Calculated properties

Q: What does WC give for AgAl$_3$As$_2$Se$_2$ (P-4m2)?
A: The hole effective mass m$_h$* harmonically averaged over directions is 0.307 m_e.

Task: estimate the r2SCAN meta-GGA result for LuCu$_2$Si (Cmcm).
Answer: volume 15.5 Å³/atom

Q: What does DFT-LDA give for ordered Cd$_{0.25}$Hg$_{0.25}$Zn$_{0.5}$Se$_{0.125}$S$_{0.875}$ (Pm) (+3% shear strain between [010] and [001])?
A: The computed electronic band gap is 0.66 eV.

Task: estimate the r2SCAN+rVV10 result for HfMo$_3$Se$_2$Te$_6$ (P3m1) (-1.2% uniaxial strain along [0001]).
Answer: lattice parameter a 3.574 Å, unit cell dimension c 27.47 Å, density 7.597 g cm⁻³, mean nearest-neighbour distance 2.698 Å, shortest center-to-vertex distance in the Te coordination polyhedron 2.725 Å and longest Te bond length in the first coordination shell 2.865 Å